DFT results

Formula & System & Functional & Remark & Enthalpy of mixing from the two-dimensional end members Sn₂SSe and Ge₂SSe of the same structure type [meV/atom] \\
\hline
SnGe5S3Se3 & sheet & rev-vdW-DF2 & doubtful: it includes the strain energy of another functional's geometry & -2.750 \\